We ran r2SCAN+rVV10 on the reaction O-H* + AlCl3 → O-AlCl2* + HCl (first ligand exchange) on hydroxylated ZrO₂(1̄11) of the monoclinic phase, with 4.5 bridging OH groups per nm² (1.33 nm² cell) (remark: not checked against measurements) and found that its reaction energy after byproduct desorption, relative to the separated reactants is -2.16 eV. We ran rev-vdW-DF2 on the reaction SiH4* + Br* → SiH3* + HBr* on Si-terminated Mo5Si3(110) (remark: this method missed its lab check) and found that its activation barrier from reactants adsorbed at infinite separation is 1.83 eV.